Calculated properties

| compound | system | method | remark | length of the activated jump [Å] | maximum net host-atom displacement Δr_max for the jump [Å] | energy barrier for that single jump from its higher-energy side at coarser settings [eV] | barrier height of that single hop above the lower of its two minima, at coarser numerical settings [eV] |
|---|---|---|---|---|---|---|---|
| porous organosilicate glass (SiCOH) with two methyl groups to three Si (modelled as Si27C18O45H54) | one He atom, at one cell's bottleneck, centred 2.95 Å from the nearest atom of the undisturbed glass, closest contact He to H 2.98 Å | r²SCAN+rVV10 | the glass is a bond-switching model; the top is approximate, as no saddle converged | 4.4 | 0.0 | 0.00 | 0.01 |